1. electron-impact ion-pair formation from gas-phase RuCl3Br giving RuCl2Br⁺ and Cl⁻: r2SCAN-D4//ωB97X-D3(BJ) (remark: not checked against measurements; a ground state's spin is unsure) thermodynamic threshold (T = 0 K) 8.15 eV